r2SCAN gives Cu2Y (Imma) a density of 6.78 g cm⁻³, a formation energy with respect to competing phases of -27 meV/atom, a cohesive energy of the solid of 4.21 eV per atom and a total density of states (TDOS) at EF of 0.61 per eV per atom.